Simulation summary

C₈H₄O₆U (C2/c)
functional: r²SCAN+rVV10
average Bader charge of U: 3.11 e
average Bader charge of H: 0.10 e
average Bader charge of C: 0.41 e
average Bader charge of O: -1.14 e

NpBa₂Se₂S₂ (I4/mmm)
functional: r²SCAN+rVV10
average Bader charge of Ba: 1.52 e
average Bader charge of Np: 1.93 e
average Bader charge of Se: -1.27 e
average Bader charge of S: -1.22 e

PdRuNb₂ (P4/mmm)
functional: r²SCAN
average Bader charge of Nb: 0.98 e
average Bader charge of Ru: -0.91 e
average Bader charge of Pd: -1.06 e

Ir₂Sr₃Ge₄ (C2/m)
functional: r²SCAN
average Bader charge of Sr: 1.35 e
average Bader charge of Ir: -1.14 e
average Bader charge of Ge: -0.44 e